Crystal; Space group; Case; Theory; Remark; Result
amorphous InGaZnO4 quenched at 270 K/ps; -; "Zn atom (bonded to 4 O and 1 H; to 5 O without the defect; 1.80 Å from the defect) at an O vacancy holding one H (charge +1; as H on metal; the missing O was bonded to 2 In, 1 Ga and 1 Zn; nearest metals In at 2.0 Å, Zn at 2.2 Å, In at 2.8 Å, Ga at 3.3 Å and Ga at 3.5 Å)"; r2SCAN; "not checked against measurements; a learned potential made the glass; includes a lasting rearrangement of the glass; without the cell's charged background, about 0.2 eV higher per unit of positive charge; with the core hole its sign may differ"; "initial-state Zn 1s binding-energy shift (relative to its element's mean in the defect-free film) 0.74 eV; initial-state Zn 1s binding-energy shift (relative to the same atom without the defect) 0.33 eV"
Si; Fd-3m, no. 227; ordered alloy formed by replacing 1 out of every 16 Si atoms with Sb, neutral Si15Sb supercell, space group F-43m, uniaxial tension along [111], all other stress components relaxed; r2SCAN; -; "strain energy (at 15% tensile strain) 186.9 meV/atom; strain energy (at 16.2% tensile strain) 211.6 meV/atom; strain energy (at 17.5% tensile strain) 238.3 meV/atom; strain energy (at 20% tensile strain) 289.1 meV/atom"
pristine (-111) facet of m-ZrO2; -; "surface Zr atom (bonded to 7 O; 1.4 Å below the adsorbate-free surface's top heavy atom) beside reacted ClF3 (split into ClF (on O and Zr) and 2 × F (on Zr)), coverage 0.75 × 10¹⁴ cm⁻²"; r²SCAN ΔSCF on r²SCAN+rVV10 geometries; "its lab check passed, but had no case like this; other products may be lower; less sure for a transition metal in a compound"; "core-level Zr 3d5/2 binding-energy shift (relative to the substrate's own line) 0.04 eV; initial-state part of the Zr 3d5/2 shift (relative to the substrate's own line) -0.02 eV; final-state (screening) part of the Zr 3d5/2 shift (relative to the substrate's own line) 0.06 eV"
homogeneous gas-phase silylation step IrH(CO)4 + Si2H6 → Ir(SiH3)(CO)4 + SiH4; -; -; ωB97X-D3(BJ); -; "activation entropy at 298 K and 1 bar (from separated reactants, singlet path) -147.1 J/(mol K); zero-point contribution to the activation enthalpy (from separated reactants, singlet path) -8.1 kJ/mol"